First-principles data

crystal  space group  case  theory  remark  surface energy [J/m²]
Fe-Ir compound Fe<sub>5</sub>Ir  #65  (011)-oriented surface  r2SCAN meta-GGA  -  2.7
Cu<sub>2</sub>HgGeTeS<sub>3</sub>  #8  (010)-oriented surface  r2SCAN meta-GGA  -  0.4
manganese iron germanide (Mn<sub>3</sub>FeGe<sub>2</sub>)  #72  (011)-oriented surface  r2SCAN meta-GGA  -  1.2
LuY2O2Se2Br  I4mm  (110) surface  r2SCAN meta-GGA  -  0.9
sodium terbium oxide (NaTbO<sub>2</sub>)  #141  (101)-oriented surface  r2SCAN meta-GGA  -  0.9
scandium gallium sulfide (Sc<sub>4</sub>GaS<sub>2</sub>)  #63  (130)-oriented surface  r2SCAN+rVV10  -  1.1
PbCu7In8Te16  I-4  (114) surface  r2SCAN meta-GGA  -  0.3
V-Zn compound VZn<sub>6</sub>  #225  (111)-oriented surface  r2SCAN+rVV10  -  1.3
Ti-Nb-Re compound TiNbRe<sub>2</sub>  #225  (211)-oriented surface  r2SCAN meta-GGA  -  3.3
C<sub>3</sub>S<sub>2</sub>  #64  (011)-oriented surface  r2SCAN+rVV10  -  0.1
tantalum tungsten silicide (TaWSi<sub>4</sub>)  #123  (103)-oriented surface  r2SCAN meta-GGA  -  2.3
zinc titanium oxide (Zn<sub>2</sub>TiO<sub>4</sub>)  #74  (001)-oriented surface  r2SCAN meta-GGA  -  1.1
yttrium sulfide (Y<sub>2</sub>S<sub>3</sub>)  #166  (0001)-oriented surface  r2SCAN+rVV10  -  0.1
barium aluminum silicide (Ba<sub>2</sub>Al<sub>3</sub>Si)  #25  (110)-oriented surface  r2SCAN meta-GGA  -  0.8
Sc-Ag-Cd compound ScAg<sub>2</sub>Cd  #225  (111)-oriented surface  r2SCAN meta-GGA  -  1.3
Zr<sub>5</sub>Sb<sub>3</sub>S  #193  (10-12)-oriented surface  GGA-PBEsol  -  1.3
barium zinc indium oxide (Ba<sub>3</sub>Zn<sub>5</sub>In<sub>2</sub>O<sub>11</sub>)  #216  (111)-oriented surface  r2SCAN meta-GGA  may be polar  1.2
scandium titanium phosphide (ScTiP)  #62  (101)-oriented surface  r2SCAN meta-GGA  -  1.6
CsCl-type MgRh  -  (110)-oriented surface  r2SCAN+rVV10  -  1.9
Na6MnTe4  P63mc  (0001) surface  r2SCAN+rVV10  -  0.4
Ti-Hg compound Ti<sub>5</sub>Hg<sub>3</sub>  #123  (102)-oriented surface  r2SCAN meta-GGA  -  1.6
La3ZnO  Cmcm  (130) surface  r2SCAN+rVV10  -  0.9
barium yttrium tantalum oxide (Ba<sub>2</sub>YTaO<sub>6</sub>)  #87  (100)-oriented surface  r2SCAN meta-GGA  -  1.2
L12 CrPt<sub>3</sub>  -  (110)-oriented surface  r2SCAN meta-GGA  -  2.2